Simulation summary

Ba6RhAu2 (Pnnm) by DFT-r2SCAN => rhodium electric field gradient (EFG) asymmetry parameter 0.08, electric field gradient V$_{zz}$ at Au 5.49 ×10²¹ V/m², gold electric field gradient (EFG) asymmetry parameter 0.02, magnitude of e²qQ/h at the Au site 72.6 MHz, highest zero-field quadrupole resonance frequency of the Au nuclei 36.3 MHz
monoclinic Fe-Co-Ir compound Fe$_{3}$Co$_{2}$Ir$_{4}$ (C2/m) by DFT-r2SCAN => cobalt electric field gradient (EFG) asymmetry parameter 0.37
monoclinic Rh-Ir-Zn compound RhIrZn$_{2}$ (Cm) by DFT-r2SCAN => rhodium electric field gradient (EFG) asymmetry parameter 0.79, electric field gradient V$_{zz}$ at Ir -4.35 ×10²¹ V/m², iridium electric field gradient (EFG) asymmetry parameter 0.63, magnitude of e²qQ/h at the Ir site 85.8 MHz, highest zero-field quadrupole resonance frequency of the Ir nuclei 45.6 MHz
orthorhombic Mn-Pd-Pt compound MnPd$_{4}$Pt (Cmmm) by DFT-r2SCAN => manganese electric field gradient (EFG) asymmetry parameter 0.05, electric field gradient V$_{zz}$ at Pt 3.16 ×10²¹ V/m², platinum electric field gradient (EFG) asymmetry parameter 0.65
Tl2HgSnTe4 (I-42m) by r2SCAN+rVV10 => thallium electric field gradient (EFG) asymmetry parameter 0.09, electric field gradient V$_{zz}$ at Hg -3.50 ×10²¹ V/m², mercury electric field gradient (EFG) asymmetry parameter 0.00, magnitude of e²qQ/h at the Hg site 32.8 MHz, highest zero-field quadrupole resonance frequency of the Hg nuclei 16.4 MHz
tetragonal Y-Rh-Ir-Ga compound Y$_{2}$Rh$_{3}$IrGa$_{4}$ (P$\bar{4}$m2) by DFT-r2SCAN => yttrium electric field gradient (EFG) asymmetry parameter 0.48, electric field gradient V$_{zz}$ at Ir 23.8 ×10²¹ V/m², iridium electric field gradient (EFG) asymmetry parameter 0.00, magnitude of e²qQ/h at the Ir site 469 MHz, highest zero-field quadrupole resonance frequency of the Ir nuclei 235 MHz
hexagonal Hf-Ir-Pd-Al compound Hf$_{3}$IrPd$_{2}$Al$_{3}$ (P$\bar{6}$2m) by DFT-r2SCAN => hafnium electric field gradient (EFG) asymmetry parameter 0.39, electric field gradient V$_{zz}$ at Ir 12.3 ×10²¹ V/m², iridium electric field gradient (EFG) asymmetry parameter 0.00
monoclinic Y$_{4}$Au$_{2}$O (yttrium gold oxide) (P2$_{1}$/m) by DFT-r2SCAN => oxygen electric field gradient (EFG) asymmetry parameter 0.37